* AgInSe$_{2}$ (Pna2$_{1}$), (010) surface, 4.3 Å thick film: TASK ionization potential (IP) 5.70 eV
* InGaNSb (Pmn21), (100) surface, 7.6 Å film: HISS (remark: doubtful: this k-mesh is coarse for a metal) ionization potential (IP) 5.47 eV
* RbAuC2 (P4/mmm), (110) surface, 15.8 Å film: DFT-PBEsol ionization potential (IP) 4.74 eV
* LiCeCu$_{2}$P$_{2}$ (P-3m1), (11-20) surface, 4.0 Å thick film: optPBE-vdW ionization potential (IP) 3.35 eV
* SrInClBr2 (P21/m), (010) surface, 11.8 Å film: DFT-r2SCAN ionization potential (IP) 5.85 eV
* CaHgBr$_{2}$ (R-3m), (11-20) surface, 10.4 Å thick film: DFT-HSE06 ionization potential (IP) 5.74 eV
* W$_{2}$SnS$_{4}$Se$_{2}$, nanosheet: DFT (LDA) (remark: doubtful) ionization potential (IP) 5.78 eV
* CuGe2As3 (Imm2), (100) surface, 4.0 Å film: DFT-r2SCAN ionization potential (IP) 4.85 eV
* CaSn$_{2}$S$_{3}$ (I4/mmm), (110) surface, 5.7 Å thick film: HSEsol ionization potential (IP) 4.65 eV
* InAlS$_{2}$ (C2/m), (110) surface, 10.1 Å thick film: DFT-PBEsol ionization potential (IP) 4.90 eV
* MgCdHgTe$_{3}$ (Cm), (010) surface, 6.9 Å thick film: DFT-r2SCAN ionization potential (IP) 5.52 eV
* PuI$_{3}$ (Cmcm), nanosheet, layer count 1: MVS ionization potential (IP) 6.04 eV
* TiRhAs, film with its surfaces parallel to the (110) planes, ~8 Å thick, indexed on the ordered crystal's axes, outermost As replaced by P: WC ionization potential (IP) 3.69 eV
* YInSe$_{2}$ (R3m), (11-20) surface, 6.1 Å thick film: r2SCAN+SOC ionization potential (IP) 4.56 eV
* Co$_{2}$V$_{2}$O$_{7}$ (C2/m), (010) surface, 8.5 Å thick film: r2SCAN+rVV10 ionization potential (IP) 5.93 eV
* CdZn$_{4}$S$_{5}$ (Imm2), (100) surface, 5.8 Å thick film: DFT-r2SCAN ionization potential (IP) 6.22 eV